| Crystal | System | Theory | Remark | Result |
|---|---|---|---|---|
| a free-standing (110) film of 6 cation layers cut from rutile (P42/mnm) TiO2 | 2×1 cell, bare, doped with 1 Be for Ti and 1 O vacancy per 38 Å² cell, dopants in the second cation layer | one-shot HSE06 on r2SCAN+rVV10 orbitals and geometries | not checked against measurements; one-shot gaps come out too wide in this compound; the k-mesh can miss a band edge | E_vac − E_CBM at the surface near the dopants 4.38 eV; EEA at the face opposite the dopant side 4.34 eV; calculated VBM–CBM gap (counting any surface states) 4.03 eV |
| free-standing SnO2(110) thin film (rutile, P42/mnm, 4 cation layers) | 2×1 cell, with 2 × (O added as a peroxide) on each face per 43 Å² cell | one-shot HSE06 on r2SCAN+rVV10 orbitals and geometries | not checked against measurements; the k-mesh can miss a band edge | average bulk-based EA of the two surfaces 6.55 eV |
| freestanding (111)-oriented Hf0.5Zr0.5O2 thin film 4 cation layers thick, cut from the ferroelectric orthorhombic Pca2_1 phase | polar axis c, Hf and Zr in alternate planes, with 4 H2O taken up on each face and 1 × (H⁺ taken off on the positive face and H⁺ added on the negative face) per 45 Å² cell | r2SCAN+rVV10 | not checked against measurements; some molecules are loosely bound and turn easily; sensitive to the arrangement of H; the k-mesh can miss a band edge | electron affinity χ of the positively poled surface 1.75 eV |
| a free-standing (001) film of 5 cation layers cut from θ (C2/m) Al2O3 | indexed on a 11.8 × 2.9 × 5.6 Å cell, bare | one-shot HSE06 on r2SCAN+rVV10 orbitals and geometries | not checked against measurements; the k-mesh can miss a band edge | electron affinity (EA) from the bulk conduction band minimum, higher-vacuum-level face 4.40 eV |
| free-standing (011) slab of nonpolar orthorhombic (Pbcn) ZrO2 with 7 cation layers | indexed on a 5.0 × 5.6 × 5.2 Å cell, bare | r2SCAN+rVV10 | not checked against measurements; the Pbcn crystal isn't quite a minimum; it may have no barrier to the lower form; only metastable; the k-mesh can miss a band edge | average bulk-based EA of the two surfaces 1.37 eV |